Calculated properties

gas-phase ligand exchange between CoCl2 and SiH2Cl2 to form CoHCl and SiHCl3 by PBE0-D3(BJ)//ωB97X-D3(BJ) (remark: not checked against measurements; the saddle lies below the separated products) → quartet-path enthalpy barrier at 298 K measured from the separated reactants 39.2 kJ/mol
the gas-phase protolysis Co(CH2CHCH2)(CO)3 + (CH3)3CNH2 → Co((CH3)3CNH)(CO)3 + CH3CHCH2 by r²SCAN-D4//ωB97X-D3(BJ) (remark: the same calculation in ωB97M-V missed its lab check on activation energies) → enthalpy barrier at 298 K with respect to the free reactants on the triplet potential energy surface 163.0 kJ/mol
gas-phase insertion SiH(N(CH3)2)3 + GeH2 → CH3N(CH3)Si(GeH3)(N(CH3)2)N(CH3)CH3 by r²SCAN-D4//ωB97X-D3(BJ) (remark: the same calculation in ωB97M-V missed its lab check on activation energies) → Δ‡H at 298 K (singlet PES, referenced to separated reactants) -66.3 kJ/mol
protonolysis reaction ReCl5 + HN(CH3)2 → Re(N(CH3)2)Cl4 + HCl in the gas phase by ωB97M-V//ωB97X-D3(BJ) (remark: this method missed its lab check on activation energies; strong spin-orbit coupling is left out) → enthalpy barrier at 298 K with respect to the free reactants on the triplet potential energy surface 8.3 kJ/mol
gas-phase protolysis Cu(dmap)2 + HN(CH3)2 → Cu(N(CH3)2)(dmap) + Hdmap, Hdmap: 1-dimethylamino-2-propanol, dmap: 1-dimethylamino-2-propoxide by PW6B95-D3(BJ)//ωB97X-D3(BJ) (remark: the same calculation in ωB97M-V missed its lab check on activation energies; the saddle lies below the separated products) → activation enthalpy ΔH‡ at 298 K for the doublet pathway from isolated reactants 41.8 kJ/mol
the gas-phase abstraction Ir(acac)3 + H → Ir(CH3C(O)CHC(CH2)O)(acac)2 + H2, acac: acetylacetonate by ωB97M-V//ωB97X-D3(BJ) (remark: this method missed its lab check on activation energies) → activation enthalpy ΔH‡ at 298 K for the doublet pathway from isolated reactants 29.0 kJ/mol
gas-phase oxidative addition Ir(MeCp) + H2S → IrH(MeCp)(SH) by PBE0-D3(BJ)//ωB97X-D3(BJ) (remark: the same calculation in ωB97M-V missed its lab check on activation energies; strong spin-orbit coupling is left out) → Δ‡H at 298 K (singlet PES, referenced to separated reactants) -133.2 kJ/mol
gas-phase protolysis TaH3Cp2 + PH3 → TaH3(PH2)Cp + CpH by r²SCAN-D4//ωB97X-D3(BJ) (remark: the same calculation in ωB97M-V missed its lab check on activation energies) → Δ‡H at 298 K (singlet PES, referenced to separated reactants) 202.5 kJ/mol
the gas-phase protolysis Pt(CH3)2(cod) + CH3CH2OH → Pt(CH3CH2O)(CH3)(cod) + CH4, cod: 1,5-cyclooctadiene by ωB97M-V//ωB97X-D3(BJ) (remark: this method missed its lab check on activation energies) → Δ‡H at 298 K (singlet PES, referenced to separated reactants) 120.3 kJ/mol
homogeneous gas-phase protolytic reaction between AlFI2 and HI producing AlI3 and HF by PW6B95-D3(BJ)//ωB97X-D3(BJ) (remark: the same calculation in ωB97M-V missed its lab check on activation energies; the saddle lies below the separated products) → Δ‡H at 298 K (singlet PES, referenced to separated reactants) 0.0 kJ/mol
gas-phase ligand exchange between RuCl4 and SiH2I2 to form RuCl3I and SiH2ClI by CCSD(T)//ωB97X-D3(BJ) (remark: not checked against measurements; a ground state's spin is unsure; part of the path wasn't followed, so the barrier may be higher; its basis overbinds saddles with such heavy atoms, so the barrier is probably too low) → Δ‡H at 298 K (singlet PES, referenced to separated reactants) 50.7 kJ/mol
abstraction reaction TiF4 + GeH3 → TiF3 + GeH3F in the gas phase by ωB97M-V//ωB97X-D3(BJ) (remark: this method missed its lab check on activation energies) → activation enthalpy ΔH‡ at 298 K for the doublet pathway from isolated reactants 39.0 kJ/mol